DFT results

formula & symmetry & method & bulk modulus [GPa] \\
\hline
RbCuF3 & Pm-3m & PET-OMat-S (machine-learned potential) & 69 \\
PtPd2Cd & C2/m & PET-MAD-S 1.6 (machine-learned potential) & 159 \\
Au$_3$Al & #221 & GGA-PBEsol & 161 \\
Sr2Hf2SiCl5 & Immm & MACE-MPA-0 (machine-learned potential) & 46 \\